wurtzite GaN with 16.7% La on the cation sublattice, (0001) film with ε$_{xx}$ = ε$_{yy}$ = -2% in the film plane, one Ga$_{40}$La$_8$N$_{48}$ SQS supercell, all dipoles reversed together via the layered hexagonal structure / DFT (PBEsol) (remark: not checked against measurements) / switching barrier: 448.0 meV per formula unit / energy of the reversed state relative to the start, with the dopants left in place: 10.6 meV per formula unit / spontaneous polarization (half the charge switched along c): 128.6 μC/cm²
reaction Ni(CH3N(CH3)CH2C(CH3)O)(dmap)* → Ni(dmap)* + CH3N(CH3)CH2C(CH3)O* on Ni/Si-terminated NiSi(111), dmap: 1-dimethylamino-2-propoxide / optB88-vdW//rev-vdW-DF2 (remark: this method puts whole depositions too far uphill) / reaction energy (each species adsorbed separately): -1.74 eV
gaseous Ir(acnac)3, acnac: 4-methylamino-3-penten-2-onato / PBE0-D3(BJ) / shortest Ir-N distance (centre to ligand): 2.025 Å / longest Ir-N distance (centre to ligand): 2.047 Å / shortest Ir-O distance (centre to ligand): 2.010 Å / longest Ir-O distance (centre to ligand): 2.019 Å / intrinsic atomic orbital charge on the central Ir: 1.16 e / Bader charge on the central Ir: 1.51 e
Pt (Fm$\bar{3}$m, No. 225), fully relaxed (001)[100] shear deformation / r2SCAN meta-GGA (remark: not checked against measurements; a lower, probably false magnetic state was set aside; so low a stress is rough, and there may be a later peak; sensitive to the electronic smearing) / engineering shear strain at the peak stress: 4.7 %
isolated system of one neutral aluminum atom and one neutral antimony atom, lowest electronic state found, relative to the separated-atom limit / scalar-relativistic LDA (remark: not checked against measurements) / interaction energy (0.6 Å apart): 728.6 eV / interaction energy (0.7 Å apart): 450.0 eV / interaction energy (0.8 Å apart): 275.5 eV / interaction energy (0.9 Å apart): 169.3 eV / interaction energy (1 Å apart): 106.6 eV / interaction energy (1.1 Å apart): 68.91 eV
melt-quenched amorphous InGaZnO$_4$ (quench rate 3 K/ps), Ga atom (neighbours O at 1.81, 1.91 and 1.96 Å; nearest metal Zn at 3.05 Å; 1.8 Å from the defect) with the most spin in its sphere at an O vacancy (charge +1; the missing O was bonded to 2 Ga and 1 Zn; nearest metals Ga at 1.8 Å, Zn at 2.0 Å, Ga at 2.6 Å, Ga at 3.0 Å and Zn at 3.5 Å) / r2SCAN meta-GGA (remark: a learned potential made the glass; this form is never the stable one in HSE06) / net s spin on the atom (in its PAW sphere): 0.135 electrons / net p spin on the atom (in its PAW sphere): 0.115 electrons / net d spin on the atom (in its PAW sphere): 0.002 electrons
Pd cluster with 3 atoms on Cu(111), putative global minimum, unreacted with the surface / RPBE (remark: the same calculation in r2SCAN+rVV10 missed its lab check) / binding energy per atom against isolated adatoms (positive if bound): 0.22 eV / energy to detach one atom as an isolated adatom: 0.39 eV / binding energy per atom against free atoms (positive if bound): 2.73 eV
antipolar orthorhombic (Pbca) ZrO$_2$ co-doped with 3.12 cat.% La and 3.12 cat.% Ta, 0 GPa, Zr$_{30}$LaTaO$_{64}$ quasirandom supercell, single configuration / r2SCAN+rVV10 / effective coordination number of La: 6.9 / mean bond length of La: 2.375 Å / effective coordination number of Zr: 6.8 / mean bond length of Zr: 2.150 Å / effective coordination number of Ta: 6.7 / mean bond length of Ta: 2.051 Å
gas-phase PH$_3$⁺ formation via e⁻ + GaH$_3$(PH$_3$) → GaH$_3$ + PH$_3$⁺ + 2e⁻ / r2SCAN-D4//ωB97X-D3(BJ) (remark: not checked against measurements) / thermochemical threshold energy at 0 K: 10.24 eV
Al$_3$Sc (Pm$\bar{3}$m, No. 221), Cl bound to the Sc vacancy, Cl in 12-fold Al coordination / r2SCAN meta-GGA / Bader charge of Cl: -1.09 e / Bader volume of Cl: 19.5 Å³
CH$_3$CH(CH$_3$)NCCHNC(C)CH$_3$ adsorbed on the Al/Co-terminated CoAl(110) surface / r2SCAN+rVV10//rev-vdW-DF2 (remark: the same calculation in rev-vdW-DF2 missed its lab check; the slab's lower magnetic state isn't used) / formation energy (against CH4(g), NH3(g) and H2(g)): 8.07 eV
Mo (Im$\bar{3}$m, No. 229), cleavage fracture along a (100) sheet of H_i defects, H coverage of the plane 20.14 atoms nm⁻² or 2 per primitive 1×1 cell, no net cell charge, cleavage through a 1.58 Å interlayer gap / r2SCAN meta-GGA (remark: r2SCAN probably overstates the clean faces' magnetism) / rigid separation energy (at a rigid opening of 0.25 Å): 0.240 J/m² / rigid separation energy (at a rigid opening of 0.45 Å): 0.716 J/m² / rigid separation energy (at a rigid opening of 0.65 Å): 1.297 J/m² / rigid separation energy (at a rigid opening of 0.9 Å): 2.014 J/m² / rigid separation energy (at a rigid opening of 1.4 Å): 3.106 J/m² / rigid separation energy (at a rigid opening of 2.2 Å): 3.789 J/m²